Computed values

Crystal  Space group  Method  Result
Ti8PtAg3  P4/mmm  DFT (r2SCAN)  states at the Fermi level 0.52 per eV per atom
YbCr2Si2  I4/mmm  DFT (r2SCAN)  mean Bader basin volume (Yb) 15.4 Å³; mean Bader basin volume (Cr) 13.6 Å³; mean Bader basin volume (Si) 21.1 Å³
KMo2P3O14  P21  DFT (r2SCAN)  mean Bader charge (K) 0.92 e; mean Bader charge (Mo) 2.85 e; mean Bader charge (P) 3.90 e; mean Bader charge (O) -1.31 e
SrScPt2Zn2  P-3m1  DFT (r2SCAN)  mean Bader charge (Sr) 1.42 e; mean Bader charge (Sc) 1.64 e; mean Bader charge (Pt) -1.58 e; mean Bader charge (Zn) 0.05 e
NbCoIrGa  F-43m  DFT (r2SCAN)  formation energy -0.50 eV/atom
C8H9N3O2S2  P-1  r²SCAN+rVV10  mean Bader charge (C) 0.33 e; mean Bader charge (H) 0.10 e; mean Bader charge (O) -1.39 e; mean Bader charge (N) -1.39 e; mean Bader charge (S) 1.69 e
Na2Ca3PuS6  C2/m  DFT (r2SCAN)  effective density of valence states at 300 K 2e+19 per cm³; distance to the next valence band of its spin 0.28 eV; distance to the valence top of the other spin 0.51 eV
Hf2CTe  P63/mmc  DFT (r2SCAN)  unscreened plasma energy of free electrons 3.50 eV; least unscreened plasma energy over polarisations 3.11 eV; lowest plasmon 19.40 eV; sunlight absorbed by an opaque piece 50 %; daylight through a 10 nm film 36 %; width of hyperbolic range 0.00 eV